Calculated properties

tetragonal La2Pt3SnGe4 (space group P-4m2, tetragonal) was studied in r²SCAN, where its electron occupation of the 4p subshell per germanium atom equals 2.7 and its germanium 4p band centre (filled states only, Fermi level at zero) equals -3.82 eV.
hexagonal VCrAlC (space group P-6m2, hexagonal) was studied in r²SCAN, where its electron occupation of the 2p subshell per carbon atom equals 3.2 and its carbon 2p band centre (filled states only, Fermi level at zero) equals -4.83 eV.
Within r²SCAN, NdMgSi2 (space group I41/amd) is found to have an electron occupation of the 5d subshell per neodymium atom of 2.4, a neodymium 5d band centre (filled states only, Fermi level at zero) of -2.56 eV, an electron occupation of the 3p subshell per silicon atom of 3.2 and a silicon 3p band centre (filled states only, Fermi level at zero) of -3.52 eV.
Within r²SCAN, tetragonal TiFeGa2 (space group P4/mmm, tetragonal) is found to have an electron occupation of the 4p subshell per gallium atom of 2.4 and a gallium 4p band centre (filled states only, Fermi level at zero) of -3.51 eV.
Within r2SCAN+U, triclinic BaLaCoNbO6 (space group P1, triclinic) is found to have an electron occupation of the 5p subshell per barium atom of 5.9, a barycentre of the filled part of the Ba 5p band referenced to the valence band edge Ev of -10.78 eV, an electron occupation of the 5d subshell per lanthanum atom of 1.1, a barycentre of the filled part of the La 5d band referenced to the valence band edge Ev of -3.25 eV, an electron occupation of the 4f subshell per lanthanum atom of 0.2 and a barycentre of the filled part of the La 4f band referenced to the valence band edge Ev of -2.33 eV.
monoclinic FeInGaF6 (space group C2, monoclinic) was studied in r2SCAN+U, where its electron occupation of the 3d subshell per iron atom equals 6.1, its barycentre of the filled part of the Fe 3d band referenced to the valence band edge Ev equals -3.29 eV, its electron occupation of the 5s subshell per indium atom equals 1.9, its barycentre of the filled part of the In 5s band referenced to the valence band edge Ev equals -1.61 eV, its electron occupation of the 5p subshell per indium atom equals 0.3 and its barycentre of the filled part of the In 5p band referenced to the valence band edge Ev equals -5.20 eV.
Within r²SCAN, filled skutterudite LaCo4Sb12 is found to have an electron occupation of the 5d subshell per lanthanum atom of 2.2, a lanthanum 5d band centre (filled states only, Fermi level at zero) of -3.76 eV, an electron occupation of the 4f subshell per lanthanum atom of 0.3, a lanthanum 4f band centre (filled states only, Fermi level at zero) of -1.90 eV, an electron occupation of the 3d subshell per cobalt atom of 8.0 and a cobalt 3d band centre (filled states only, Fermi level at zero) of -2.17 eV.
orthorhombic Au2AgSb (space group Pmc21, orthorhombic) was studied in r²SCAN, where its electron occupation of the 5d subshell per gold atom equals 9.7, its gold 5d band centre (filled states only, Fermi level at zero) equals -4.65 eV, its electron occupation of the 4d subshell per silver atom equals 9.9, its silver 4d band centre (filled states only, Fermi level at zero) equals -4.75 eV, its electron occupation of the 5s subshell per antimony atom equals 1.9 and its antimony 5s band centre (filled states only, Fermi level at zero) equals -9.47 eV.
Within r2SCAN+rVV10, La2SnCl2 (space group P-3m1) is found to have an electron occupation of the 5p subshell per tin atom of 3.2, a barycentre of the filled part of the Sn 5p band referenced to the valence band edge Ev of -0.77 eV, an electron occupation of the 3p subshell per chlorine atom of 5.4 and a barycentre of the filled part of the Cl 3p band referenced to the valence band edge Ev of -5.34 eV.
Within r²SCAN, monoclinic Ni2GaP (space group P21/c, monoclinic) is found to have an electron occupation of the 3d subshell per nickel atom of 8.8, a nickel 3d band centre (filled states only, Fermi level at zero) of -2.73 eV, an electron occupation of the 4s subshell per gallium atom of 1.3, a gallium 4s band centre (filled states only, Fermi level at zero) of -6.95 eV, an electron occupation of the 4p subshell per gallium atom of 2.2 and a gallium 4p band centre (filled states only, Fermi level at zero) of -4.32 eV.
Within r2SCAN+rVV10, monoclinic C2H7AgN6O (space group P21/c, monoclinic) is found to have an electron occupation of the 2p subshell per nitrogen atom of 3.4, a barycentre of the filled part of the N 2p band referenced to the valence band edge Ev of -5.23 eV, an electron occupation of the 1s subshell per hydrogen atom of 0.5 and a barycentre of the filled part of the H 1s band referenced to the valence band edge Ev of -6.60 eV.
Within r²SCAN, wolframite indium orthotantalate (space group P2/c, monoclinic) is found to have an electron occupation of the 2p subshell per oxygen atom of 4.9 and a barycentre of the filled part of the O 2p band referenced to the valence band edge Ev of -2.08 eV.